We ran HSE06 on CaAl2Ge2O8 [P-3] and found that its calculated least direct gap is 5.78 eV and its calculated band gap with spin-orbit coupling is 5.67 eV.
When triclinic Lu2CuPo2O6(SO4)2 [#2] is calculated with r2SCAN+U, the calculated band gap is 2.46 eV.
We ran r²SCAN on Au6GaAl3 [P21/m] and found that its states at the Fermi level is 0.23 per eV per atom.
When monoclinic MnTiO4 [#14] is calculated with r2SCAN+U, the bulk modulus is 235 GPa.